| formula | space group | case | functional | remark | surface energy γ [J/m2] |
|---|---|---|---|---|---|
| monoclinic TiNb3Te3I5 | No. 8 | (100) face | r²SCAN+rVV10 | - | 0.1 |
| monoclinic K2WOF6 | No. 8 | (010) face | r²SCAN+U+rVV10 | - | 0.3 |
| triclinic SiPF7 | No. 1 | (10-1) face | r²SCAN+rVV10 | - | 0.1 |
| ZnAlNOF6 | C2/m | (20-1) surface | r2SCAN | may be polar | 0.9 |
| orthorhombic MgSnSbAs | No. 24 | (110) face | r2SCAN | - | 0.6 |
| monoclinic CaFeSbO5 | No. 15 | (110) face | r²SCAN+U | - | 1.2 |
| hexagonal ordered MoGe0.5Si0.5 | No. 187 | (11-20) face | r2SCAN | - | 2.2 |
| rhombohedral V6ReFe3 | No. 166 | (01-15) face | r2SCAN | - | 2.8 |